Q: What does r²SCAN+rVV10 give for monoclinic RaSSe(100) (C2/m, monoclinic)?
A: The E_surf is 0.38 J/m².

Task: estimate the DFT (r2SCAN) result for B1 SSc(100).
Answer: E_surf 0.59 J/m²

Q: What does DFT (r2SCAN) give for cubic IrLi2Zn(331) (F-43m, cubic)?
A: The E_surf is 1.13 J/m².

Task: estimate the DFT (r2SCAN) result for the (001) surface of La2OsSiAs (P4/nmm).
Answer: E_surf 0.47 J/m²

Q: What does r²SCAN+rVV10 give for antiperovskite CdNNi3(100) (nonmagnetic calculation)?
A: The E_surf is 1.77 J/m².

Task: estimate the r²SCAN+rVV10 result for hexagonal Si5Yb3(11-20) (P-62m, hexagonal).
Answer: E_surf 1.29 J/m²

Task: estimate the DFT (r2SCAN) result for tetragonal BaIrP(001) (P4/nmm, tetragonal).
Answer: E_surf 0.22 J/m²

Task: estimate the r²SCAN+rVV10 result for the (01-13) surface of CdI2-type MgI2 (P-3m1).
Answer: E_surf 0.20 J/m²